Computed values

optB88-vdW on rev-vdW-DF2 geometries gives an ordered monolayer of the phosphonic acid C6H7O3P (R-PO(OH)2 → RPO3H* + ½ H2, R = phenyl) on clean Cu(111) (grafting density 4.55 molecules/nm², 2 per simulation cell) (remark: this kind of calculation missed its lab check; such changes were mostly too negative; noisy by about 0.05 eV) a coating-induced work function change of -1.14 eV.